Calculated properties

When ZrHfBa2Se6 in No. 164 is calculated with GGA-PBEsol, the ΔE_f is -1.61 eV per atom. When ZnPbS2 in No. 140 is calculated with PET-MAD-S 1.6 (machine-learned potential), the ΔE_f is -0.70 eV per atom. We ran LDA on Cu2PdO4 in No. 88 and found that its ΔE_f is -0.79 eV per atom. We ran GGA-PBEsol on MgAg2GeS4 in No. 40 and found that its ΔE_f is -0.53 eV per atom. We ran GGA-PBEsol on Na6CSe in No. 187 and found that its ΔE_f is 0.15 eV per atom. We ran GGA-PBEsol on ordered Hf0.25Zr0.75O2 in No. 166 and found that its ΔE_f is -3.52 eV per atom. When Ga2In2Sb3As in No. 160 is calculated with rev-vdW-DF2, the ΔE_f is -0.12 eV per atom. We ran optB88-vdW on WTa3Si2 in No. 5 (remark: doubtful: it includes the strain energy of another functional's geometry) and found that its ΔE_f is -0.34 eV per atom. We ran BLYP on Ru2RhTa in No. 123 (remark: doubtful: it includes the strain energy of another functional's geometry) and found that its ΔE_f is -0.26 eV per atom. We ran GGA-PBEsol on ordered Hg0.5Zn0.5Se in No. 156 and found that its ΔE_f is -0.40 eV per atom. We ran MS2 on scandium tantalate in No. 14 (remark: doubtful: it includes the strain energy of another functional's geometry) and found that its ΔE_f is -3.32 eV per atom. We ran SevenNet-0 (machine-learned potential) on CoFeB2 in No. 26 and found that its ΔE_f is -0.42 eV per atom. We ran GGA-PBE on Cu2Pt in Immm (remark: doubtful: it includes the strain energy of another functional's geometry) and found that its ΔE_f is -0.09 eV per atom. Measurements on Ta2O5 (β, orthorhombic) find a formation enthalpy of -3.0313 eV/atom. We ran r²SCAN on tantala in No. 65 and found that its ΔE_f is -3.07 eV per atom. When Ru4GeSi3 in Pm is calculated with PET-OMat-S (machine-learned potential), the ΔE_f is -0.47 eV per atom. When ordered Zr0.25Ti0.75Si in No. 47 is calculated with r²SCAN, the ΔE_f is -0.52 eV per atom. When Ge7C in No. 156 is calculated with TPSS (remark: doubtful: it includes the strain energy of another functional's geometry), the ΔE_f is 0.33 eV per atom. We ran PBE+D3(BJ) on Zr3V2S2Se8 in P3m1 and found that its ΔE_f is -1.09 eV per atom. We ran GGA-PBEsol on WTeCrMoSe12 in No. 75 and found that its ΔE_f is -0.02 eV per atom. We ran SevenNet-l3i5 (machine-learned potential) on NiPtGeSi in No. 6 and found that its ΔE_f is -0.51 eV per atom. We ran PBE+U on Mn4MoBa5O15 in No. 65 and found that its ΔE_f is -2.53 eV per atom. We ran PET-OMAD-S (machine-learned potential) on Mo3Hf2N5 in No. 166 and found that its ΔE_f is -0.92 eV per atom. We ran PET-OMat-S (machine-learned potential) on Hg5SSe3Te in No. 44 and found that its ΔE_f is -0.16 eV per atom. We ran PBE+U on Ta2Ni2SrO7 in No. 139 and found that its ΔE_f is -2.54 eV per atom.